tantalum (Im-3m, No. 229), Sn substituting for Ta at the unstable stacking fault for 1/2[1-11] slip on (110) / RPBE on r2SCAN geometries (remark: not checked against measurements) / ΔE_seg (site adjacent to the fault plane, nearest position, negative = segregation favored): -0.075 eV
aluminum nitride (P63mc, No. 186), Sc substituting for Al at an IDB*-type inversion domain boundary on (10-10), in the q = 0 charge state / PBEsol on r2SCAN geometries (remark: not checked against measurements) / ΔE_seg (site adjacent to the fault plane, nearest position, negative = segregation favored): -0.084 eV
ruthenium (Fm-3m, No. 225), Se substituting for Ru at the (111) coherent twin boundary / DFT (r2SCAN) (remark: not checked against measurements; the reference site may not be converged) / ΔE_seg (site adjacent to the fault plane, nearest position, negative = segregation favored): 0.318 eV / segregation energy at the lowest-energy site near the fault (negative = bound): -0.003 eV
molybdenum (Im-3m, No. 229), Cu substituting for Mo at the unstable stacking fault for 1/2[11-1] slip on (112) / DFT (r2SCAN) (remark: not checked against measurements) / ΔE_seg (site adjacent to the fault plane, nearest position, negative = segregation favored): -0.799 eV
Pt (Fm-3m), Pt vacancy at the intrinsic stacking fault on (111) / DFT (r2SCAN) (remark: not checked against measurements) / ΔE_seg (site adjacent to the fault plane, nearest position, negative = segregation favored): 0.113 eV / segregation energy at the lowest-energy site near the fault (negative = bound): -0.049 eV
iridium (Fm-3m, No. 225), Ru_Ir at the (111) intrinsic stacking fault / RPBE on r2SCAN geometries (remark: not checked against measurements) / ΔE_seg (site adjacent to the fault plane, nearest position, negative = segregation favored): -0.069 eV
cadmium telluride (F-43m, No. 216), Li_Cd at the (111) intrinsic stacking fault, in the q = -1 charge state / PBEsol on r2SCAN geometries (remark: not checked against measurements) / dopant segregation energy at the site closest to the fault plane, taken from the side of the polar fault with the lower dopant energy, negative values meaning segregation is favored: 0.015 eV / minimum segregation energy over sites near the planar fault, for the side of the polar fault on which the defect has the lower energy, negative if bound to the fault: 0.004 eV
Cu (Fm-3m), Bi on Cu's site at the top of the slip by 1/2[1-10] on (110) / DFT (r2SCAN) (remark: not checked against measurements) / ΔE_seg (site adjacent to the fault plane, nearest position, negative = segregation favored): -0.436 eV
ruthenium aluminide (Pm-3m, No. 221), substitutional Si on the Al site at the [001](110) unstable stacking fault / RPBE on r2SCAN geometries (remark: not checked against measurements; the straight path's top, though a path that relaxes sideways is lower) / ΔE_seg (site adjacent to the fault plane, nearest position, negative = segregation favored): -0.238 eV
SiC (F-43m), Al on Si's site at the coherent twin boundary on (111), a rotation twin, charge -1 / DFT (r2SCAN) (remark: not checked against measurements) / dopant segregation energy at the site closest to the fault plane, taken from the side of the polar fault with the lower dopant energy, negative values meaning segregation is favored: -0.011 eV
ZnTe (F-43m), I on Te's site at the intrinsic stacking fault on (111), charge +1 / DFT (r2SCAN) (remark: not checked against measurements) / dopant segregation energy at the site closest to the fault plane, taken from the side of the polar fault with the lower dopant energy, negative values meaning segregation is favored: -0.016 eV
single Ti_Si defect in the first atomic layer of Co/Si-terminated CoSi(100) / r2SCAN+rVV10 on rescaled rev-vdW-DF2 geometries (remark: the same calculation in rev-vdW-DF2 missed its lab check on pure metals; the slab may have a lower magnetic state) / segregation energy relative to the equivalent site 4.4 Å below the surface (negative if this site is favored): -0.06 eV
germanium (Fd-3m, No. 227), interstitial helium at an intrinsic stacking fault on the (111) plane, in the q = 0 charge state / r2SCAN (VASP) (remark: not checked against measurements) / segregation energy for the most stable site in the planar fault, with negative values meaning binding: -0.278 eV
nickel monoaluminide (Pm-3m, No. 221), Mn_Al at the (110) APB, 1/2[1-11] translation, with the structure then moved off ideal parallel to the fault plane / PBEsol on r2SCAN geometries (remark: not checked against measurements) / ΔE_seg (site adjacent to the fault plane, nearest position, negative = segregation favored): -0.080 eV
silver (Fm-3m, No. 225), V substituting for Ag at the unstable stacking fault for 1/6[11-2] slip on (111) / RPBE on r2SCAN geometries (remark: not checked against measurements) / ΔE_seg (site adjacent to the fault plane, nearest position, negative = segregation favored): 0.034 eV / segregation energy at the lowest-energy site near the fault (negative = bound): 0.000 eV
substitutional Cl at the Si site 2.1 Å below the Sc-terminated ScSi(010) surface, axes c < a < b / rev-vdW-DF2 (remark: this method missed its lab check on pure metals; run without spin, though it may be magnetic; reference state: run without spin, though it may be magnetic) / segregation energy relative to the equivalent site 5.4 Å below the surface (negative if this site is favored): -0.28 eV
gallium nitride (F-43m, No. 216), O_N at the (111) intrinsic stacking fault, in the q = +1 charge state / PBEsol on r2SCAN geometries (remark: not checked against measurements) / dopant segregation energy at the site closest to the fault plane, taken from the side of the polar fault with the lower dopant energy, negative values meaning segregation is favored: 0.100 eV / minimum segregation energy over sites near the planar fault, for the side of the polar fault on which the defect has the lower energy, negative if bound to the fault: 0.002 eV
GaAs (F-43m), interstitial H at the extrinsic stacking fault on (111), charge +1 / r2SCAN (VASP) (remark: not checked against measurements; uncertain by about 0.005 eV from the potential step across the fault) / energy of segregation from the guest's lower-energy side of the polar fault to its preferred site within or next to the fault (negative when bound): -0.055 eV
boron nitride (F-43m, No. 216), Sn_B at the (111) intrinsic stacking fault, in the q = +1 charge state / DFT (r2SCAN) (remark: not checked against measurements) / dopant segregation energy at the site closest to the fault plane, taken from the side of the polar fault with the lower dopant energy, negative values meaning segregation is favored: -0.500 eV
aluminum antimonide (F-43m, No. 216), Fe_Al at the (111) intrinsic stacking fault, in the q = 0 charge state / PBEsol on r2SCAN geometries (remark: not checked against measurements) / ΔE_seg (site adjacent to the fault plane, nearest position, negative = segregation favored): -0.011 eV / segregation energy at the lowest-energy site near the fault (negative = bound): -0.020 eV
one O-for-Si substitution 4.5 Å deep in CoSi2(111) with Si termination, optimized geometry has O off its nominal site / rev-vdW-DF2 (remark: this method missed its lab check on pure metals; the thin clean slab is slightly more stable with its upper planes slid; in this small cell a structure with slid planes lies lower; reference state: in this small cell a structure with slid planes lies lower) / segregation energy relative to the equivalent site 6.1 Å below the surface (negative if this site is favored): -0.02 eV
aluminum (Fm-3m, No. 225), Be substituting for Al at the unstable stacking fault for 1/6[11-2] slip on (111) / DFT (r2SCAN) (remark: not checked against measurements) / ΔE_seg (site adjacent to the fault plane, nearest position, negative = segregation favored): 0.006 eV / segregation energy at the lowest-energy site near the fault (negative = bound): -0.008 eV / change in fault energy per 1% of sites, estimated for a dilute random solid solution: 0.8 mJ/m²
NiSi(111) slab with one In atom substituted at the Ni site 0.5 Å below its Ni/Si-terminated surface, lattice constants ordered b < a < c / rev-vdW-DF2 (remark: this method missed its lab check on pure metals; a host atom moved far off its site; reference state: metastable, as a structure with a displaced host atom lies over 1 eV lower) / segregation energy relative to the equivalent site 4.0 Å below the surface (negative if this site is favored): -2.93 eV
InP (F-43m), Si on P's site at the intrinsic stacking fault on (111), charge -1 / PBEsol on rescaled r2SCAN geometries (VASP) (remark: not checked against measurements; uncertain by about 0.005 eV from the potential step across the fault) / dopant segregation energy at the site closest to the fault plane, taken from the side of the polar fault with the lower dopant energy, negative values meaning segregation is favored: 0.029 eV / minimum segregation energy over sites near the planar fault, for the side of the polar fault on which the defect has the lower energy, negative if bound to the fault: 0.008 eV
Rh(110) with one Rh atom 1.2 Å below the surface replaced by Al / r2SCAN+rVV10 on rescaled rev-vdW-DF2 geometries (remark: the same calculation in rev-vdW-DF2 missed its lab check on pure metals; reference state: run without spin, though it may be magnetic) / segregation energy relative to the equivalent site 5.2 Å below the surface (negative if this site is favored): -0.25 eV
aluminum arsenide (F-43m, No. 216), P_As at the (111) intrinsic stacking fault, in the q = 0 charge state / DFT (r2SCAN) (remark: not checked against measurements) / ΔE_seg (site adjacent to the fault plane, nearest position, negative = segregation favored): 0.005 eV / segregation energy at the lowest-energy site near the fault (negative = bound): 0.001 eV / change in fault energy per 1% of sites, estimated for a dilute random solid solution: -0.1 mJ/m²
tungsten (Im-3m, No. 229), Bi substituting for W at the unstable stacking fault for 1/2[11-1] slip on (112) / RPBE on r2SCAN geometries (remark: not checked against measurements) / ΔE_seg (site adjacent to the fault plane, nearest position, negative = segregation favored): -1.602 eV
substitutional Al at the Zr site 1.1 Å below the Si-terminated ZrSi2(021) surface, axes c < a < b / RPBE on rescaled rev-vdW-DF2 geometries (remark: the same calculation in rev-vdW-DF2 missed its lab check on pure metals; reference state: metastable, as a structure with a displaced host atom lies lower) / segregation energy relative to the equivalent site 4.6 Å below the surface (negative if this site is favored): -1.07 eV
gallium antimonide (F-43m, No. 216), Mn_Ga at the (110) APB, in the q = -1 charge state / HSE06 on r2SCAN geometries (remark: not checked against measurements) / ΔE_seg (site adjacent to the fault plane, nearest position, negative = segregation favored): 0.410 eV / segregation energy at the lowest-energy site near the fault (negative = bound): -0.030 eV
scandium trialuminide (Pm-3m, No. 221), Pd substituting for Al at the (111) superlattice intrinsic stacking fault (SISF), one half-crystal displaced by 1/3[-1-12] relative to the other / PBEsol on r2SCAN geometries (remark: not checked against measurements; the reference site may not be converged) / ΔE_seg (site adjacent to the fault plane, nearest position, negative = segregation favored): -0.172 eV
zinc selenide (F-43m, No. 216), P substituting for Se at the (111) coherent twin boundary, twinned by rotation, not reflection, net charge -1 / HSE06 on r2SCAN geometries (remark: not checked against measurements) / dopant segregation energy at the site closest to the fault plane, taken from the side of the polar fault with the lower dopant energy, negative values meaning segregation is favored: 0.020 eV / minimum segregation energy over sites near the planar fault, for the side of the polar fault on which the defect has the lower energy, negative if bound to the fault: 0.006 eV
Si substituted for one Ta atom 0.6 Å beneath the N-terminated (10-11) surface of ε-TaN / RPBE on rescaled rev-vdW-DF2 geometries (remark: the same calculation in rev-vdW-DF2 missed its lab check on pure metals; reference state: metastable, as a structure with a displaced host atom lies lower) / segregation energy relative to the equivalent site 3.7 Å below the surface (negative if this site is favored): -3.18 eV